Simulation summary

GaNaSi2O6 [I41/a, No. 88]
functional: HSE06
calculated band gap: 5.97 eV

In15IrO24 [C2]
functional: HSE06
net magnetic moment: 0.00 μB/atom

Rb2Zn3Sn2S8 [C2]
functional: r2SCAN
volume: 24.2 Å³/atom

HgHf2 [P63/mmc, No. 194]
functional: r2SCAN
shear modulus: 19 GPa
Young's modulus: 53 GPa

SnCd14Se16 [Cm, No. 8]
functional: r²SCAN+rVV10
formation energy: -0.67 eV/atom

In2Pt2YLi3 [R3m, No. 160]
functional: r2SCAN
formation energy: -0.73 eV/atom

TaYLa2O5Se2 [Cmcm, No. 63], Ca atom occupying a La lattice site (CaLa)
functional: r²SCAN, against HSE06's band edges
defect's acceptor level, above the valence-band top: 0.39 eV
defect's deepest level, from the nearer band edge: 0.39 eV
peak energy of the acceptor's emission: 1.65 eV
defect's classical barrier to capture: 0.96 eV

CsGaS2-mC16 [C2/c]
functional: HSE06
calculated least direct gap: 4.44 eV

Cd8K16OTe15 [Pmn21, No. 31]
functional: r²SCAN+rVV10
shear modulus: 7 GPa
Young's modulus: 18 GPa

Ga4BaO7 [P-31c, No. 163]
functional: r2SCAN
shear modulus: 71 GPa
Young's modulus: 184 GPa

HfSc2MgTe6 [C2/m, No. 12]
functional: r²SCAN+rVV10
formation energy: -1.19 eV/atom

YBi2SbO6 [P2/c]
functional: r²SCAN+U
net magnetic moment: 0.00 μB/atom

CoCuLa2O6 [P21/c, No. 14]
functional: r2SCAN
volume: 11.5 Å³/atom

ThSrSb [I4/mmm, No. 139]
functional: r²SCAN+rVV10
volume: 33.4 Å³/atom

La4O4SeS2 [Amm2, No. 38]
functional: DD-RSH-CAM with spin-orbit coupling
calculated excess of the least direct gap over the band gap by DD-RSH-CAM: 0.00 eV

(11-26) ordered CoGaSn0.5Ge0.5 surface [R3m, No. 160], spin polarization neglected
functional: PBEsol
surface energy: 1.18 J/m2